a shorted capacitor of polar (Pca21) Hf0.5Zr0.5O2 (001) between Mo(110) electrodes, 8 cation planes thick, ordered alloy, bcc Mo strained to fit the film, abrupt single-domain model, polarization counted from cubic fluorite, polarized from bottom to top, with one added H atom between cation planes 7 and 8 from the bottom, one per 79 Å², neutral cell, planes counted from the interface that the polarization points away from by r2SCAN+rVV10 (remark: not checked against measurements) => out-of-plane polar cation-anion offset in cation plane 2 0.29 Å, out-of-plane polar cation-anion offset in cation plane 3 0.30 Å, out-of-plane polar cation-anion offset in cation plane 4 0.30 Å, out-of-plane polar cation-anion offset in cation plane 5 0.31 Å, out-of-plane polar cation-anion offset in cation plane 6 0.31 Å, out-of-plane polar cation-anion offset in cation plane 7 0.25 Å